Simulation summary

low-density amorphous structure of InGaZnO4 at 5.53 grams per cubic centimetre, O atom (bonded to 1 Ga and 2 Zn; 3.46 Å from the defect) at interstitial H (charge +1; as a hydroxyl; nearest metals Ga at 2.4 Å, Ga at 2.6 Å, Zn at 2.6 Å, Zn at 2.9 Å and Ga at 3.0 Å) by DFT (r2SCAN) (remark: such values missed their lab check; a learned potential made the glass) → quadrupole coupling C_Q of ¹⁷O 3.27 MHz, field-gradient asymmetry η 0.43